Calculated properties

a-InGaZnO4 (low density, 4.75 g/cc), O atom (bonded to 2 In, 1 Ga and 1 Zn; 2.44 Å from the defect) at an O vacancy (charge 0; the missing O was bonded to 3 In; nearest metals In at 1.9 Å, In at 2.1 Å, In at 2.4 Å, Ga at 3.3 Å and Ga at 3.6 Å)
functional: r2SCAN
remark: not checked against measurements; a learned potential made the glass; with the core hole its sign may differ
initial-state contribution to the O 1s binding energy shift from the average over O atoms in the defect-free film: 0.33 eV
initial-state ΔBE(O 1s) vs. the same atom without the defect: 0.47 eV